Simulation summary

* tetragonal RuCaO2Se (P4/mmm), external pressure of 15 GPa: DFT-PBEsol (remark: doubtful) net spin moment 0.00 μ_B/atom
* Zr3TaS8 (P2/m): r²SCAN+D3(BJ) ρ 4.530 g/cm³, average nearest-neighbor distance ⟨d_NN⟩ 2.514 Å, a-axis length 5.855 Å, b-axis lattice constant 3.579 Å, unit-cell edge length c 12.44 Å, conventional-cell β 90.04 deg
* monoclinic ordered PdNiGe0.5Si1.5 (Pm), biaxial ε_∥ = -2.4%, (010) plane: DFT-PBE density of states N(E) averaged over approximately E_F ± 0.2 eV 0.266 states/eV per atom, average in-plane stress (tensile positive) -2.789 GPa
* cubic PdNi3Mn4 (Im-3m), biaxial ε_∥ = +3%, (111) plane: AM05 net spin moment 0.00 μ_B/atom
* ordered GeS0.5Se1.5, two-dimensional (2D) nanosheet: DFT-PBE (remark: doubtful: it includes the strain energy of another functional's geometry) formation energy per atom -0.14 eV atom⁻¹
* HfNb3O8 (Immm), at 12 GPa: rSCAN density of states N(E) averaged over approximately E_F ± 0.4 eV 0.416 states/eV per atom
* hexagonal PtSi (P6_3/mmc): PET-OMat-S (machine-learned potential) total-energy difference E − E_Pnma 80.05 meV/atom
* monoclinic LiPSe2 (Cm): PET-MAD-S 1.6 (machine-learned potential) wavenumber of the lowest-lying optical phonon at the Brillouin zone centre (negative if imaginary) -72.64 cm^-1
* orthorhombic VSbO2Se2 (Cmmm): DFT-PBE maximum site-projected spin moment 0.536 μ_B
* trigonal ordered Hg0.5Zn0.5S (P3m1): DFT (LDA) electron effective mass m* 0.05 mₑ
* monoclinic MnTi2Ca2O8 (C2/m), biaxial ε_∥ = +1%, (001) plane: DFT-PBEsol maximum site-projected spin moment 2.383 μ_B, strain energy per atom 1.467 meV/atom, average in-plane stress (tensile positive) 1.978 GPa
* SnGeO4, sheet, +1.6% uniaxial strain along a shortest lattice vector: PBE+D3(BJ) calculated band-gap energy 2.30 eV
* hexagonal ordered W0.5Mo0.5Te2 (P-6m2), biaxial ε_∥ = +1.5%, (0001) plane: GLLB-SC (remark: doubtful) hole effective mass m_h* harmonically averaged over directions 1.297 mₑ
* tetragonal ordered Sr0.5Ba0.5H2 (P4/mmm): DFT-PBE (remark: doubtful) calculated band-gap energy 0.81 eV
* Hf5S7Se3 (P3m1): SevenNet-l3i5 (machine-learned potential) (remark: doubtful: it includes the strain energy of another functional's geometry) formation energy per atom -1.49 eV atom⁻¹
* PbSiGe2 (P-4m2), +1.5% shear strain between [100] and [001]: rSCAN calculated band-gap energy 0.00 eV
* monoclinic ordered AlP0.2As0.8 (Cm): DFT-r2SCAN (remark: doubtful) electron effective mass m* 0.32 mₑ
* orthorhombic NbTaZrN3 (Imm2), under uniaxial strain of +1% in the [100] direction, other dimensions fixed: DFT-PBE average nearest-neighbor distance ⟨d_NN⟩ 2.217 Å, minimum distance from Nb to its nearest neighbors 2.236 Å, longest center-to-vertex distance in the Nb coordination polyhedron 2.338 Å
* Sb2O3 (Fdd2): DFT-PBE ρ 3.616 g/cm³, unit-cell edge length c 5.016 Å, Sb-site bond length averaged over the 4 nearest neighbours 2.379 Å; vs experiment: Sb2O3 (valentinite, Pccn): density 5.67 g/cm³ (listed as specific gravity)
* ZrS2, two-dimensional (2D) nanosheet: DFT-PBE average in-plane Young's modulus of the sheet 75.95 N/m
* trigonal AlIn5P6 (P3m1): PET-OMat-S (machine-learned potential) formation energy per atom -0.28 eV atom⁻¹
* PtIr2Al6 (Pmmm): PW91 density of states N(E) averaged over approximately E_F ± 0.2 eV 0.394 states/eV per atom
* wurtzite MgTe, biaxially strained by -3.6% in the (0001) plane, cell otherwise fixed: DFT-PBE strain energy per atom 23.73 meV/atom, average in-plane stress (tensile positive) -3.275 GPa
* hexagonal NbAgLi2O4 (P-6m2): DFT-PBEsol a-axis length 3.502 Å, unit-cell edge length c 9.585 Å, ρ 4.544 g/cm³, average nearest-neighbor distance ⟨d_NN⟩ 1.991 Å, minimum distance from O to its nearest neighbors 1.895 Å, longest center-to-vertex distance in the O coordination polyhedron 2.089 Å